Simulation summary

reaction of the SiGe model cluster GeH3-SiH3 with OH⁻ and N(CH3)4⁺ in water that breaks the Ge–Si bond, extra explicit H2O: 3, etchant: 1 mol/L, preassociated, pathway: direct, no adduct by ωB97M-V/C-PCM//B3LYP-D4 (remark: this method missed its lab check) → Gibbs energy change ΔG for forming the prereaction complex from the separated reactants at 25 °C 37.6 kJ/mol, ΔG(TS1) vs. separated reactants (Ge-O forms, Ge-Si breaks, 25 °C) 97.9 kJ/mol, relative Gibbs energy ΔG of the intermediate (bond cleaved, incoming group bound to the central atom, 25 °C, separated reactants as zero) 88.3 kJ/mol, TS2 free energy referenced to the free reactants (H-transfer step, T = 25 °C) 100.8 kJ/mol, relative Gibbs energy of the post-reaction complex (25 °C, separated reactants as zero) 16.2 kJ/mol
the aqueous cleavage of the Si-O bond of Si(OH)F2-OSiH3 (a cluster model of SiO2) by HF, 1 further explicit water, etchant at 1 mol/L, associative path by r²SCAN-D4/SMD//B3LYP-D4 (remark: this method missed its lab check) → Gibbs energy change ΔG for forming the prereaction complex from the separated reactants at 25 °C 16.4 kJ/mol, ΔG‡(TS1) vs. separated reactants (Si–F formation + H transfer, 25 °C) 33.5 kJ/mol, G_rel of the 1st intermediate (adduct, T = 25 °C, referenced to separated reactants) 32.3 kJ/mol, TS2 free energy referenced to the free reactants (H-transfer step, T = 25 °C) 37.7 kJ/mol, Gibbs energy ΔG of the 2nd intermediate (addition complex) relative to the infinitely separated reactants at 25 °C 7.6 kJ/mol, TS3 Gibbs energy vs. free reactants (2 H transfers, 25 °C) 41.5 kJ/mol
Ge-H cleavage step GeH3-H + HF + H3O⁺ in water, extra explicit H2O: 3, etchant: 1 mol/L, preassociated, pathway: direct, no adduct by ωB97M-V/SMD//B3LYP-D4 (remark: this method missed its lab check) → Gibbs energy change ΔG for forming the prereaction complex from the separated reactants at 25 °C 27.0 kJ/mol, ΔG_TS relative to the free reactants at 25 °C (Ge–F formed, Ge–H broken, 3 H transferred) 133.8 kJ/mol, relative Gibbs energy of the post-reaction complex (25 °C, separated reactants as zero) 8.2 kJ/mol
aqueous-phase H3PO4 attack that cleaves the In–O bond of the In-silicate model cluster In(OH)2(H2O)-OSi(OH)3, with 3 extra explicit water molecules and 1 M etchant, route where the new group first attaches to the metal by ωB97M-V/C-PCM//B3LYP-D4 (remark: this method missed its lab check; includes the metal's uptake of water; the metal may hold too few waters; forms with a further bridge, which can be much lower, were left out) → Gibbs energy change ΔG for forming the prereaction complex from the separated reactants at 25 °C -66.5 kJ/mol, Gibbs energy of activation Δ‡G for TS1 measured from the isolated reactants (formation of the In-O bond, 25 °C) -62.3 kJ/mol, free energy of intermediate 1 (bond not yet cleaved, new ligand other than water bound to the metal) at 25 °C with respect to the separated reactants -95.1 kJ/mol, G(TS2, 2 H transfers) − G(separated reactants) at 25 °C -69.8 kJ/mol, free energy of intermediate 2, with the bond unbroken and a new non-aqua ligand on the metal centre, relative to the isolated reactants at 25 °C -83.2 kJ/mol, Gibbs free energy of TS3 (In-O bond cleavage) relative to the separated reactants at 25 °C -59.0 kJ/mol
breaking of the Si-O bond in SiF3-OAl(OH)3⁻ by HF2⁻ in aqueous solution, with the anion as a cluster model of a silicate of Al, explicit solvation by 3 further H2O, 1 mol dm⁻³ etchant, by an associative mechanism by ωB97M-V/SMD//B3LYP-D4 (remark: this method missed its lab check; continuum solvation is poor at so high a charge; includes the metal's uptake of water; the metal may hold too few waters; forms with a further bridge, which can be much lower, were left out) → Gibbs energy change ΔG for forming the prereaction complex from the separated reactants at 25 °C 22.2 kJ/mol, Gibbs energy of activation Δ‡G for TS1 measured from the isolated reactants (formation of the Si-F bond, 25 °C) 35.3 kJ/mol, G_rel of the 1st intermediate (adduct, T = 25 °C, referenced to separated reactants) -1.0 kJ/mol, Gibbs energy change from the separated reactants to transition state 2 (formation of the Si–O bond accompanied by hydrogen transfer) at 25 °C 21.9 kJ/mol, Gibbs energy ΔG of the 2nd intermediate (addition complex) relative to the infinitely separated reactants at 25 °C -3.5 kJ/mol, Gibbs free energy of TS3 (H transfer) relative to the separated reactants at 25 °C 7.6 kJ/mol
aqueous Si-Si hydrolysis in SiGe modeled as the Si(OH)3-Si(SiH3)(GeH3)2 cluster, extra explicit H2O: 3, medium: pure water, mechanism: associative by PBE0-D3(BJ)/SMD//B3LYP-D4 (remark: this method missed its lab check) → Gibbs energy change ΔG for forming the prereaction complex from the separated reactants at 25 °C -1.3 kJ/mol, Gibbs energy of activation Δ‡G for TS1 measured from the isolated reactants (formation of the Si-O bond, 25 °C) 60.5 kJ/mol, G_rel of the 1st intermediate (adduct, T = 25 °C, referenced to separated reactants) 48.6 kJ/mol, ΔG(TS2) vs. separated reactants (Si-Si breaks, H transfer, 25 °C) 76.7 kJ/mol, Gibbs free energy change at 25 °C from the separated reactants to the second intermediate, with the bond broken and a new group bonded to the central atom 41.1 kJ/mol, relative Gibbs energy of the post-reaction complex (25 °C, separated reactants as zero) -70.1 kJ/mol
aqueous cleavage of the Si-N bond of Si(OPO(OH)2)(OH)2-NHSiH3 (a cluster model of nitride in phosphoric acid) by HF with HCl, 3 more waters included explicitly, 1 mol dm⁻³ etchant with its components already associated, proceeds associatively by ωB97M-V/SMD//B3LYP-D4 (remark: this method missed its lab check) → Gibbs energy change ΔG for forming the prereaction complex from the separated reactants at 25 °C -18.1 kJ/mol, ΔG‡(TS1) vs. separated reactants (Si–F formation + H transfer, 25 °C) -8.6 kJ/mol, ΔG of the adduct intermediate with respect to the separate reactants at 25 °C -59.8 kJ/mol, ΔG_TS2 relative to the free reactants (Si-N breaking, T = 25 °C) -40.6 kJ/mol, relative Gibbs energy of the post-reaction complex (25 °C, separated reactants as zero) -85.5 kJ/mol
aqueous cleavage of the Si-N bond of Si(OPO(OH)2)(OH)2-NHSiH3 (a cluster model of nitride in phosphoric acid) by HF with H3O⁺, 3 more waters included explicitly, 1 mol dm⁻³ etchant with its components already associated, proceeds associatively by ωB97M-V/SMD//B3LYP-D4 (remark: this method missed its lab check) → Gibbs energy change ΔG for forming the prereaction complex from the separated reactants at 25 °C -2.7 kJ/mol
Ga(OH)2(H2O)-PH2 + HO2⁻ reaction in aqueous solution (Ga–P bond oxidation, GaP cluster model), microsolvated by 3 additional H2O, c(etchant) = 1 mol/L, oxidation in multiple steps by ωB97M-V/SMD//B3LYP-D4 (remark: this method missed its lab check; includes the metal's uptake of water; the metal may hold too few waters) → Gibbs energy change ΔG for forming the prereaction complex from the separated reactants at 25 °C -51.0 kJ/mol, Gibbs energy of the intermediate relative to the separated reactants (with the bond whole and no new group other than water on the metal after the oxidant has split, 25 °C) -372.9 kJ/mol, free energy of the second transition state (Ga–P bond breaking and 2 hydrogen transfers) with respect to the isolated reactants at 25 °C -324.2 kJ/mol
the aqueous cleavage of the Si-N bond of Si(NHSiH3)(OH)2-NHSiH3 (a cluster model of silicon nitride) by water (helped by NH3), 3 further explicit waters, etchant at 1 mol/L, associative path by PBE0-D3(BJ)/SMD//B3LYP-D4 (remark: this method missed its lab check) → Gibbs energy change ΔG for forming the prereaction complex from the separated reactants at 25 °C 10.2 kJ/mol, ΔG‡(TS1) vs. separated reactants (Si–O formation + H transfer, 25 °C) 51.6 kJ/mol, G_rel of the 1st intermediate (adduct, T = 25 °C, referenced to separated reactants) 51.4 kJ/mol, TS2 free energy referenced to the free reactants (H-transfer step, T = 25 °C) 60.4 kJ/mol, Gibbs energy ΔG of the 2nd intermediate (addition complex) relative to the infinitely separated reactants at 25 °C 37.0 kJ/mol, relative Gibbs energy of the post-reaction complex (25 °C, separated reactants as zero) -18.4 kJ/mol
Ge wet-etch step modeled by Ge-Ge cleavage of the Ge(GeH3)(OH)F-GeH3 cluster with F⁻(aq), explicit solvation by 3 further H2O, 1 mol dm⁻³ etchant, by an associative mechanism by ωB97M-V/SMD//B3LYP-D4 (remark: this method missed its lab check) → Gibbs energy change ΔG for forming the prereaction complex from the separated reactants at 25 °C 26.2 kJ/mol, Gibbs energy of activation Δ‡G for TS1 measured from the isolated reactants (formation of the Ge-F bond, 25 °C) 26.4 kJ/mol, G_rel of the 1st intermediate (adduct, T = 25 °C, referenced to separated reactants) 15.7 kJ/mol, Gibbs energy of the second transition state relative to the separated reactants (Ge-O forms and Ge-Ge breaks, 25 °C) 120.9 kJ/mol, Gibbs free energy change at 25 °C from the separated reactants to the second intermediate, with the bond broken and a new group bonded to the central atom 106.6 kJ/mol, Gibbs free energy of TS3 (H transfer) relative to the separated reactants at 25 °C 116.0 kJ/mol
aqueous cleavage of the Si-O bond of Si(OH)3-OPO(OH)2 (a cluster model of phosphosilicate glass) by F⁻ with NH4⁺, 3 more waters included explicitly, 1 mol dm⁻³ etchant with its components already associated, proceeds associatively by PBE0-D3(BJ)/SMD//B3LYP-D4 (remark: this method missed its lab check) → Gibbs energy change ΔG for forming the prereaction complex from the separated reactants at 25 °C -39.1 kJ/mol, Gibbs energy of activation Δ‡G for TS1 measured from the isolated reactants (formation of the Si-F bond, 25 °C) 2.3 kJ/mol, ΔG of the adduct intermediate with respect to the separate reactants at 25 °C -37.4 kJ/mol, ΔG_TS2 relative to the free reactants (Si-O breaking, T = 25 °C) -26.1 kJ/mol, relative Gibbs energy of the post-reaction complex (25 °C, separated reactants as zero) -53.8 kJ/mol
reaction in water of the H2F3⁻ anion with the silicon nitride model compound Si(OH)3-NHSi(OH)3 to break the Si–N bond, explicit solvation by 3 further H2O, 1 mol dm⁻³ etchant, by an associative mechanism by ωB97M-V/SMD//B3LYP-D4 (remark: this method missed its lab check) → Gibbs energy change ΔG for forming the prereaction complex from the separated reactants at 25 °C 5.8 kJ/mol, ΔG‡(TS1) vs. separated reactants (Si–F formation + H transfer, 25 °C) 37.4 kJ/mol, ΔG of the adduct intermediate with respect to the separate reactants at 25 °C -17.4 kJ/mol, free-energy change from the separated reactants to the second transition state (Si–N bond scission accompanied by hydrogen transfer) at 25 °C 1.2 kJ/mol, relative Gibbs energy of the post-reaction complex (25 °C, separated reactants as zero) -52.8 kJ/mol
wet-etch step in which aqueous HF cleaves the Si-H bond on silicon (modeled as the cluster Si(SiH3)3-H), explicit solvation by 6 further H2O, 1 mol dm⁻³ etchant, by an associative mechanism by ωB97M-V/C-PCM//B3LYP-D4 (remark: this method missed its lab check) → Gibbs energy change ΔG for forming the prereaction complex from the separated reactants at 25 °C 33.6 kJ/mol, ΔG of the adduct intermediate with respect to the separate reactants at 25 °C 99.5 kJ/mol, ΔG‡ of TS2 (Si–H scission with H transfer, 25 °C) measured from the separated reactants 107.9 kJ/mol, relative Gibbs energy of the post-reaction complex (25 °C, separated reactants as zero) -18.8 kJ/mol
hydrolysis of the Si–O bond in the SiO2 cluster model Si(OH)F2-OSiH3 by H2O in aqueous solution, extra explicit H2O: 6, medium: pure water, mechanism: associative by ωB97M-V/C-PCM//B3LYP-D4 (remark: this method missed its lab check) → Gibbs energy change ΔG for forming the prereaction complex from the separated reactants at 25 °C 20.2 kJ/mol, Gibbs energy of activation Δ‡G for TS1 measured from the isolated reactants (formation of the Si-O bond, 25 °C) 29.7 kJ/mol, G_rel of the 1st intermediate (adduct, T = 25 °C, referenced to separated reactants) 23.2 kJ/mol, TS2 free energy referenced to the free reactants (H-transfer step, T = 25 °C) 27.0 kJ/mol, Gibbs energy ΔG of the 2nd intermediate (addition complex) relative to the infinitely separated reactants at 25 °C 25.1 kJ/mol, TS3 free energy vs. free reactants (H transfer with Si-O bond rupture, 25 °C) 36.0 kJ/mol
NH3-assisted hydrolysis of the Si–Si bond in the silicon cluster model Si(SiH3)2(OH)-SiH3 in aqueous solution, microsolvated by 3 additional H2O, c(etchant) = 1 mol/L, direct path without an adduct by r²SCAN-D4/SMD//B3LYP-D4 (remark: this method missed its lab check) → Gibbs energy change ΔG for forming the prereaction complex from the separated reactants at 25 °C 4.3 kJ/mol, ΔG‡ relative to separated reactants at 25 °C (TS1: Si–O forming, Si–Si breaking, H transfer) 56.6 kJ/mol, relative Gibbs energy ΔG of the intermediate (bond cleaved, incoming group bound to the central atom, 25 °C, separated reactants as zero) 38.6 kJ/mol, TS2 free energy referenced to the free reactants (H-transfer step, T = 25 °C) 29.6 kJ/mol, relative Gibbs energy of the post-reaction complex (25 °C, separated reactants as zero) -76.6 kJ/mol
aqueous cleavage of the Si-Sb bond of SiH2(OH)-SbH2 (a cluster model of antimony-doped silicon) by water (helped by H3PO4), microsolvated by 3 additional H2O, c(etchant) = 1 mol/L, direct path without an adduct by ωB97M-V/SMD//B3LYP-D4 (remark: this method missed its lab check) → Gibbs energy change ΔG for forming the prereaction complex from the separated reactants at 25 °C 25.1 kJ/mol, ΔG(separated reactants → TS1) at 25 °C for Si–Sb cleavage with Si–O formation and H transfer 76.0 kJ/mol, relative Gibbs energy ΔG of the intermediate (bond cleaved, incoming group bound to the central atom, 25 °C, separated reactants as zero) 55.3 kJ/mol, TS2 free energy referenced to the free reactants (H-transfer step, T = 25 °C) 61.7 kJ/mol, relative Gibbs energy of the post-reaction complex (25 °C, separated reactants as zero) -51.7 kJ/mol
Si-Si bond of the silicon native-oxide cluster model SiH(OSiH3)(SiH3)-SiH3 undergoing oxidation by H2O2 plus NH3 in aqueous solution, multi-step oxidation pathway, 3 extra explicit waters, 1 mol L⁻¹ pre-associated etchant by PBE0-D3(BJ)/SMD//B3LYP-D4 (remark: this method missed its lab check) → Gibbs energy change ΔG for forming the prereaction complex from the separated reactants at 25 °C 29.4 kJ/mol, ΔG of the adduct intermediate with respect to the separate reactants at 25 °C 30.3 kJ/mol, G_rel of TS2 (Si–O formation + Si–Si scission + O–O scission + H transfer, 25 °C, zero at isolated reactants) 40.1 kJ/mol, relative Gibbs energy of the post-reaction complex (25 °C, separated reactants as zero) -486.0 kJ/mol
aqueous reaction of HF with GeF3-NH2 (a model cluster for the oxidised surface of germanium nitride) that breaks the Ge–N bond, explicit solvation by 3 further H2O, 1 mol dm⁻³ etchant, by an associative mechanism by r²SCAN-D4/SMD//B3LYP-D4 (remark: this method missed its lab check) → Gibbs energy change ΔG for forming the prereaction complex from the separated reactants at 25 °C 27.8 kJ/mol, G_rel of the 1st intermediate (adduct, T = 25 °C, referenced to separated reactants) -33.6 kJ/mol, G(TS2, 2 H transfers) − G(separated reactants) at 25 °C -34.0 kJ/mol, Gibbs energy ΔG of the 2nd intermediate (addition complex) relative to the infinitely separated reactants at 25 °C -55.0 kJ/mol, G(TS3, Ge-O forming) − G(separated reactants) at 25 °C -45.6 kJ/mol, free energy of adduct intermediate IM3 with respect to the isolated reactants at 25 °C -111.0 kJ/mol
the aqueous oxidation of the Si-Si bond of Si(OH)3-Si(SiH3)3 (a cluster model of silicon) by HO2⁻, 3 further explicit waters, etchant at 1 mol/L, multistep oxidation by LC-ωPBE-D3(BJ)/SMD//B3LYP-D4 (remark: this method missed its lab check) → Gibbs energy change ΔG for forming the prereaction complex from the separated reactants at 25 °C -21.6 kJ/mol, ΔG‡(TS1) vs. separated reactants (Si–O formation + H transfer, 25 °C) 25.3 kJ/mol, ΔG of the adduct intermediate with respect to the separate reactants at 25 °C 7.5 kJ/mol, G_rel of TS2 (Si–O formation + Si–Si scission + O–O scission + H transfer, 25 °C, zero at isolated reactants) 37.7 kJ/mol, relative Gibbs energy of the post-reaction complex (25 °C, separated reactants as zero) -510.6 kJ/mol
Ti–N bond-breaking reaction of Ti(OH)3-NHTi(OH)3 (a cluster representing an oxidized titanium nitride surface) with F⁻ in water, with 3 extra explicit water molecules and 1 M etchant, route where the new group first attaches to the metal by LC-ωPBE-D3(BJ)/SMD//B3LYP-D4 (remark: this method missed its lab check; includes the metal's uptake of water; the metal may hold too few waters; forms with a further bridge, which can be much lower, were left out) → Gibbs energy change ΔG for forming the prereaction complex from the separated reactants at 25 °C -10.7 kJ/mol, Gibbs free energy of the intermediate (bond intact, new non-water ligand on the metal) relative to the separated reactants at 25 °C -40.7 kJ/mol, relative Gibbs energy of the post-reaction complex (25 °C, separated reactants as zero) -84.0 kJ/mol
aqueous Si-O scission with OH⁻ as the etching species (SiF3-OSiH3 cluster for SiO2), explicit solvation by 6 further H2O, 1 mol dm⁻³ etchant, by an associative mechanism by r²SCAN-D4/SMD//B3LYP-D4 (remark: this method missed its lab check) → Gibbs energy change ΔG for forming the prereaction complex from the separated reactants at 25 °C 24.3 kJ/mol, G_rel of the 1st intermediate (adduct, T = 25 °C, referenced to separated reactants) -73.4 kJ/mol, ΔG‡(TS2) with respect to the separated reactants for Si–O bond formation at 25 °C -44.4 kJ/mol, Gibbs energy ΔG of the 2nd intermediate (addition complex) relative to the infinitely separated reactants at 25 °C -50.4 kJ/mol, free energy of adduct intermediate IM3 with respect to the isolated reactants at 25 °C -30.8 kJ/mol, free energy of the adduct INT4 relative to the isolated reactants at 25 °C -33.8 kJ/mol
the aqueous cleavage of the Si-O bond of Si(OH)2F-OSiH3 (a cluster model of SiO2) by F⁻, 1 further explicit water, etchant at 1 mol/L, associative path by PBE0-D3(BJ)/SMD//B3LYP-D4 (remark: this method missed its lab check; with so few waters the separated reactants lie too high, so the etchant seems too reactive) → Gibbs energy change ΔG for forming the prereaction complex from the separated reactants at 25 °C -29.7 kJ/mol, Gibbs energy of activation Δ‡G for TS1 measured from the isolated reactants (formation of the Si-F bond, 25 °C) -4.5 kJ/mol, ΔG of the adduct intermediate with respect to the separate reactants at 25 °C -33.7 kJ/mol, free-energy change from the separated reactants to the second transition state (Si–O bond scission accompanied by hydrogen transfer) at 25 °C 22.4 kJ/mol, relative Gibbs energy of the post-reaction complex (25 °C, separated reactants as zero) -24.4 kJ/mol
the aqueous cleavage of the Si-N bond of SiF3-N(SiH3)2 (a cluster model of silicon nitride) by acid hydrolysis with H3O⁺, 1 further explicit water, etchant at 1 mol/L, associative path by LC-ωPBE-D3(BJ)/SMD//B3LYP-D4 (remark: this method missed its lab check; with so few waters the separated reactants lie too high, so the etchant seems too reactive) → Gibbs energy change ΔG for forming the prereaction complex from the separated reactants at 25 °C 29.7 kJ/mol, Gibbs energy of activation Δ‡G for TS1 measured from the isolated reactants (formation of the Si-O bond, 25 °C) 90.6 kJ/mol, G_rel of the 1st intermediate (adduct, T = 25 °C, referenced to separated reactants) 78.3 kJ/mol, TS2 free energy referenced to the free reactants (H-transfer step, T = 25 °C) 84.3 kJ/mol, Gibbs energy ΔG of the 2nd intermediate (addition complex) relative to the infinitely separated reactants at 25 °C 37.3 kJ/mol, TS3 free energy vs. free reactants (H transfer with Si-N bond rupture, 25 °C) 63.0 kJ/mol
Si-N bond breaking by aqueous N(CH3)4⁺/OH⁻ etchant in the Si nitride model cluster Si(NHSiH3)(NH2)2-NHSiH3, 3 more waters included explicitly, 1 mol dm⁻³ etchant with its components already associated, proceeds associatively by ωB97M-V/C-PCM//B3LYP-D4 (remark: this method missed its lab check) → Gibbs energy change ΔG for forming the prereaction complex from the separated reactants at 25 °C 23.5 kJ/mol, Gibbs energy of activation Δ‡G for TS1 measured from the isolated reactants (formation of the Si-O bond, 25 °C) 48.8 kJ/mol, G_rel of the 1st intermediate (adduct, T = 25 °C, referenced to separated reactants) 23.7 kJ/mol, TS2 free energy referenced to the free reactants (H-transfer step, T = 25 °C) 66.8 kJ/mol, Gibbs energy ΔG of the 2nd intermediate (addition complex) relative to the infinitely separated reactants at 25 °C 66.9 kJ/mol, free energy of adduct intermediate IM3 with respect to the isolated reactants at 25 °C 47.4 kJ/mol
aqueous-phase reaction of F⁻ with SiH2(SiH3)-SiH3 (Si cluster model) that breaks the Si-Si bond, explicit solvation by 6 further H2O, 1 mol dm⁻³ etchant, by an associative mechanism by ωB97M-V/C-PCM//B3LYP-D4 (remark: this method missed its lab check) → Gibbs energy change ΔG for forming the prereaction complex from the separated reactants at 25 °C 30.5 kJ/mol, Gibbs energy of activation Δ‡G for TS1 measured from the isolated reactants (formation of the Si-F bond, 25 °C) 65.7 kJ/mol, G_rel of the 1st intermediate (adduct, T = 25 °C, referenced to separated reactants) 53.9 kJ/mol, Gibbs free energy change at 25 °C from the separated reactants to the second intermediate, with the bond broken and a new group bonded to the central atom 85.8 kJ/mol, Gibbs energy at 25 °C of the third reaction intermediate (bond broken, new group bonded to the center) minus that of the separated reactants 80.3 kJ/mol, free energy of TS4 (2 hydrogen transfers) relative to the isolated reactants at 25 °C 97.1 kJ/mol
HF-mediated Si–Ge bond scission in the SiGe model cluster SiH2(GeH3)-GeH3 in water, explicit solvation by 2 further H2O, 1 mol dm⁻³ etchant, by an associative mechanism by LC-ωPBE-D3(BJ)/SMD//B3LYP-D4 (remark: this method missed its lab check) → Gibbs energy change ΔG for forming the prereaction complex from the separated reactants at 25 °C 26.8 kJ/mol, free energy of activation from the separated reactants to the first transition state at 25 °C (Si–F bond formation with 2 hydrogen transfers) 116.9 kJ/mol, ΔG of the adduct intermediate with respect to the separate reactants at 25 °C 112.0 kJ/mol, free-energy change from the separated reactants to the second transition state (Si–Ge bond scission accompanied by hydrogen transfer) at 25 °C 118.9 kJ/mol, relative Gibbs energy of the post-reaction complex (25 °C, separated reactants as zero) -27.1 kJ/mol
the aqueous cleavage of the Si-F bond of Si(OH)3-F by water, 6 further explicit waters, in pure water, associative path by PBE0-D3(BJ)/SMD//B3LYP-D4 (remark: this method missed its lab check) → Gibbs energy change ΔG for forming the prereaction complex from the separated reactants at 25 °C -4.6 kJ/mol, Gibbs energy of activation Δ‡G for TS1 measured from the isolated reactants (formation of the Si-O bond, 25 °C) 35.5 kJ/mol, G_rel of the 1st intermediate (adduct, T = 25 °C, referenced to separated reactants) 28.1 kJ/mol, Gibbs energy ΔG of the 2nd intermediate (addition complex) relative to the infinitely separated reactants at 25 °C 40.5 kJ/mol, Gibbs free energy of TS3 (Si-F bond cleavage) relative to the separated reactants at 25 °C 60.4 kJ/mol, relative Gibbs energy of the post-reaction complex (25 °C, separated reactants as zero) 12.1 kJ/mol
NH3-promoted aqueous Ge-Ge hydrolysis in germanium modeled as the Ge(GeH3)3-GeH3 cluster, microsolvated by 3 additional H2O, c(etchant) = 1 mol/L, direct path without an adduct by r²SCAN-D4/SMD//B3LYP-D4 (remark: this method missed its lab check) → Gibbs energy change ΔG for forming the prereaction complex from the separated reactants at 25 °C 24.7 kJ/mol, free energy of the first TS referenced to the isolated reactants, Ge-O forming, Ge-Ge breaking, 2 H transferred, T = 25 °C 125.8 kJ/mol, relative Gibbs energy ΔG of the intermediate (bond cleaved, incoming group bound to the central atom, 25 °C, separated reactants as zero) 122.5 kJ/mol, TS2 free energy referenced to the free reactants (H-transfer step, T = 25 °C) 128.0 kJ/mol, relative Gibbs energy of the post-reaction complex (25 °C, separated reactants as zero) 58.0 kJ/mol
the aqueous cleavage of the Mo-O bond of MoO2(OH)-OMoO2OH (a cluster model of MoO3) by HCl, 3 further explicit waters, etchant at 1 mol/L, its parts already together, a path on which the metal first binds the new group by ωB97M-V/SMD//B3LYP-D4 (remark: this method missed its lab check; includes the metal's uptake of water; the metal may hold too few waters; forms with a further bridge, which can be much lower, were left out) → Gibbs energy change ΔG for forming the prereaction complex from the separated reactants at 25 °C -10.7 kJ/mol, Gibbs energy of activation Δ‡G for TS1 measured from the isolated reactants (formation of the Mo-Cl bond, 25 °C) 5.4 kJ/mol, Gibbs free energy of the intermediate (bond intact, new non-water ligand on the metal) relative to the separated reactants at 25 °C -19.1 kJ/mol, free-energy change from the separated reactants to the second transition state (Mo–O bond scission accompanied by hydrogen transfer) at 25 °C 21.7 kJ/mol, relative Gibbs energy of the post-reaction complex (25 °C, separated reactants as zero) 3.9 kJ/mol
Si–O bond cleavage in Si(OSiH3)F2-OSiH3 (a cluster model of SiO2) by H3PO4 together with H3O⁺ in aqueous solution, 3 more waters included explicitly, 1 mol dm⁻³ etchant with its components already associated, proceeds associatively by ωB97M-V/SMD//B3LYP-D4 (remark: this method missed its lab check) → Gibbs energy change ΔG for forming the prereaction complex from the separated reactants at 25 °C 31.9 kJ/mol, Gibbs energy of activation Δ‡G for TS1 measured from the isolated reactants (formation of the Si-O bond, 25 °C) 60.6 kJ/mol, Gibbs energy ΔG of the 2nd intermediate (addition complex) relative to the infinitely separated reactants at 25 °C 56.0 kJ/mol, free energy of adduct intermediate IM3 with respect to the isolated reactants at 25 °C 65.7 kJ/mol, Gibbs free energy of TS3 (Si-O bond cleavage) relative to the separated reactants at 25 °C 69.9 kJ/mol
aqueous Si-O scission with HF2⁻ as the etching species (SiH2(GeH3)-OH cluster for SiGe), explicit solvation by 3 further H2O, 1 mol dm⁻³ etchant, by an associative mechanism by DLPNO-CCSD(T)/CBS//B3LYP-D4 plus ωB97M-V/SMD solvation (remark: this method missed its lab check) → Gibbs energy change ΔG for forming the prereaction complex from the separated reactants at 25 °C 24.1 kJ/mol, G_rel of the 1st intermediate (adduct, T = 25 °C, referenced to separated reactants) 34.8 kJ/mol, G(TS2, 2 H transfers) − G(separated reactants) at 25 °C 50.3 kJ/mol, Gibbs energy ΔG of the 2nd intermediate (addition complex) relative to the infinitely separated reactants at 25 °C 20.9 kJ/mol, relative Gibbs energy of the post-reaction complex (25 °C, separated reactants as zero) -5.9 kJ/mol